Calculated properties

| Compound | Space group | Method | Result |
|---|---|---|---|
| monoclinic In₂RuY₄ | C2/m, no. 12 | r²SCAN | product of resistivity and electron mean free path along the least favourable axis 26.0 ×10⁻¹⁶ Ω m² |
| monoclinic V₂Nb₄Si₃C₃ | C2/c, no. 15 | r²SCAN | mean atomic volume 13 Å3/atom |
| hexagonal CrTa₃B₈ | P6/mmm, no. 191 | r²SCAN | density of states at the Fermi level 0.22 per eV per atom |
| cubic Pt₇Co | Fm3̄m, no. 225 | r²SCAN | calculated bandgap energy 0.0 eV |
| cubic SnFe₆La₁₂ | Im3̄, no. 204 | r²SCAN | E_form 0.0 eV per atom |
| hexagonal Mo₂P₃ | P6̄m2, no. 187 | r²SCAN | perceptual lightness L* 71; CIELAB a* 2; b* -2; C* (CIELAB color) 3 |
| monoclinic Sn₃Ni₂Ca₃ | C2/m, no. 12 | r²SCAN | Ca-3d N(EF) per eV per Ca atom 0.29; Ni-3d N(EF) per eV per Ni atom 0.62; Sn-5s N(EF) per eV per Sn atom 0.050; Sn-5p N(EF) per eV per Sn atom 0.60 |
| cubic GaMoRu₂ | Fm3̄m, no. 225 | r²SCAN | Ga 4p PDOS per atom integrated over occupied states 2.2; mean energy of the filled gallium 4p states measured from the Fermi level -4.51 eV |
| monoclinic C₁₃H₁₄N₄S | Pc, no. 7 | r²SCAN+rVV10 | energy above the hull (EAH) 192 meV/atom; cohesive energy 4.88 eV per atom; calculated density 1.41 g/cm^3 |
| tetragonal Tl₃TcSc₄ | P4/mmm, no. 123 | r²SCAN | Drude plasma energy ħΩ_p 3.83 eV; square root of the mean-square Fermi velocity 4.37 ×10⁵ m/s; resistivity–mean free path product (ρλ) 17.2 ×10⁻¹⁶ Ω m²; ωp,min 2.82 eV; plasma frequency along the direction where it is highest 4.25 eV; electrical resistivity times electron mean free path (ρ·λ) for transport along the best axis 15.2 ×10⁻¹⁶ Ω m² |
| orthorhombic Ga₄Ir₅La₂ | Fmmm, no. 69 | r²SCAN | electric field gradient Vzz at La -9.56 ×10²¹ V/m²; EFG asymmetry parameter η at the La site 0.87; magnitude of the La quadrupole coupling constant 47.6 MHz; maximum lanthanum nuclear quadrupole resonance (NQR) frequency 9.37 MHz; electric field gradient Vzz at Ga -10.7 ×10²¹ V/m²; EFG asymmetry parameter η at the Ga site 0.64 |
| tetragonal GaCoLaN | P4/nmm, no. 129 | r²SCAN | net magnetization 0.0 μB/atom |